| crystal | system | theory | remark | result |
|---|---|---|---|---|
| freestanding ZnO thin film with (101̄0) orientation and 8 cation layers derived from the wurtzite structure (P63mc) | bare | r2SCAN+rVV10 | not checked against measurements | layer-averaged cation Bader charge (cation layer 1 from the surface, mean of top and bottom) 1.24 e; layer-averaged cation Bader charge (cation layer 2 from the surface, mean of top and bottom) 1.26 e; layer-averaged cation Bader charge (cation layer 3 from the surface, mean of top and bottom) 1.27 e; layer-averaged cation Bader charge (cation layer 4 from the surface, mean of top and bottom) 1.27 e |
| amorphous InGaZnO_x (In/Ga/Zn molar ratio 10/1/1) | In atom (bonded to 5 O at 2.07 to 2.36 Å), defect-free, quenched sample 3 | LAK on r2SCAN geometries | such values missed their lab check, which had only other elements; a learned potential made the glass | nuclear quadrupole interaction constant C_Q(¹¹⁵In) -130 MHz |
| one silver atom incorporated on the ruthenium sublattice of RuAl at 4.3 Å below the aluminum-terminated (100) face | - | r2SCAN+rVV10 on rescaled rev-vdW-DF2 geometries | the same calculation in rev-vdW-DF2 missed its lab check on pure metals | substitutional formation energy E_form (Ag supplied by solid silver, Ru removed to solid ruthenium) 0.53 eV |
| bare W(110) | reaction C7H5O* + H2O → benzaldehyde + OH* at a full inhibitor layer of benzaldehyde (bound by benzaldehyde → C7H5O* + ½ H2; 2.0 per nm²), 1.48 nm² cell | r2SCAN+rVV10 | - | ZPE correction to the transition-state energy, relative to the separated reactants -0.05 eV |